DFT results

antiferroelectric NaCN was studied in PBEsol, where its volume equals 15.7 Å³/atom.
Cd$_3$BeS$_4$ [P$\bar{4}$3m, cubic] ((001) plane strained biaxially by +1%) was studied in PBEsol, where its volume equals 21.8 Å³/atom.
Within r2SCAN, InGa3As3N [Pm] (+3.6% uniaxial strain along [001]) is found to have a volume of 21.1 Å³/atom.
Within PBEsol, PdScSi [Pnma, orthorhombic] is found to have a volume of 16.1 Å³/atom.